| Formula | Space group | System | Theory | Remark | Result |
|---|---|---|---|---|---|
| Hf2V2GeSi | P4mm | - | DFT (r2SCAN) | - | DOS within ~0.2 eV of EF 0.392 states/eV per atom |
| Li₂Ca intermetallic | Fd3̄m | - | WC | - | DOS within ~0.2 eV of EF 0.826 states/eV per atom |
| MoGeSi | I4mm | biaxially strained by +2.4% in the (001) plane, cell otherwise fixed | DFT-PBEsol | doubtful: the average over energy may be far from the value at the Fermi level itself, and can even change the other way | DOS within ~0.2 eV of EF 0.121 states/eV per atom |
| CaLa₂HfZn₄ intermetallic | R3̄m | under uniaxial strain of -1% in the [0001] direction | DFT-PBE | - | DOS within ~0.2 eV of EF 0.957 states/eV per atom; strain-induced change in total energy 0.658 meV atom⁻¹; uniaxial stress (tension positive) -0.986 GPa |
| monoclinic tantalum ditelluride | C2/m | - | PBE+D3(BJ) | - | DOS within ~0.2 eV of EF 0.365 states/eV per atom |
| LiMgSn intermetallic | P6₃/mmc | - | DFT-PBEsol | - | DOS within ~0.2 eV of EF 0.421 states/eV per atom |
| gallium phosphide | P6̄m2 | - | DFT (LDA) | - | DOS within ~0.2 eV of EF 0.393 states/eV per atom; ⟨vF⟩ 10.83 10⁵ m/s; energy relative to wurtzite 479.3 meV atom⁻¹ |
| ordered W₀.₅Mo₀.₅ | R3̄m | at p = 6 GPa | DFT-PBE | - | DOS within ~0.2 eV of EF 0.749 states/eV per atom; ⟨vF⟩ 6.894 10⁵ m/s |
| ordered ZnS₀.₂Te₀.₈ | I4/mmm | - | vdW-DF-C09 | doubtful: it relaxed to a cell whose proportions differ from the given one's by over 8% | DOS within ~0.2 eV of EF 0.375 states/eV per atom |
| Ir2Co3Al5 | P-6m2 | - | DFT-PBEsol | - | DOS within ~0.2 eV of EF 1.111 states/eV per atom; spin polarisation of the electronic states near the Fermi level -0.68 %; largest local spin magnetic moment μ_spin 1.083 Bohr magnetons |
| dinickel germanide | P6₃/mmc | - | DFT-PBEsol | doubtful: the k-mesh, or the interpolation on it, may be too coarse | DOS within ~0.2 eV of EF 0.602 states/eV per atom |
| titanium tantalum palladium silicide (Ti₂TaPd₃Si₃) | Amm2 | +1.5% shear, axes [010] and [100] | SCAN | - | DOS within ~0.2 eV of EF 0.448 states/eV per atom |
| In₂TeP | Imma | - | DFT (LDA) | - | DOS within ~0.2 eV of EF 0.200 states/eV per atom |
| platinum nickel silicide (Pt₃NiSi₄) | Pm | biaxial ε∥ = +2%, (010) plane | DFT (LDA) | - | DOS within ~0.2 eV of EF 0.303 states/eV per atom |
| Ni₃Zn intermetallic | Pm3̄m | - | DFT-PBEsol | - | DOS within ~0.2 eV of EF 1.040 states/eV per atom; ⟨vF⟩ 2.436 10⁵ m/s; spin polarisation of the electronic states near the Fermi level -44.41 %; modulus of rigidity (Hill average) 75.60 GPa; modulus of elasticity (Hill average) 201.5 GPa; C11 249.6 GPa |
| Ta₂CN | P6̄m2 | - | SCAN | - | DOS within ~0.2 eV of EF 0.468 states/eV per atom; ⟨vF⟩ 4.234 10⁵ m/s |